First-principles data

| crystal | symmetry | method | volume-normalised absorption cross-section of a small spherical particle in water over 400–700 nm [μm²/μm³] | volume-normalised absorption cross-section of a small spherical particle in water over 700–1350 nm [μm²/μm³] |
|---|---|---|---|---|
| Ti₆NS₂ | C2/m, no. 12 | r2SCAN meta-GGA | 15 | 4.4 |
| Ba3Ag2Al7 | R-3m | r2SCAN meta-GGA | 17 | 5.1 |
| HfTiFe | Imma | r2SCAN meta-GGA | 13 | 4.1 |
| Ga₄IrRh₃Ca₂ | P4̄m2, no. 115 | r2SCAN meta-GGA | 20 | 5.0 |